First-principles data

GGA-PBEsol predicts that neutral Nb on the Ta site in TaNb$_2$N$_3$ (No. 187) (24-atom cell) has a mean density of states in a window of roughly ±0.4 eV centred on E$_F$ of 0.115 states/eV per atom.